With MACE-MPA-0 (machine-learned potential), we obtain for Al1 Ga1 Se3 in R32 an atomic volume of 21.5 Å³/atom.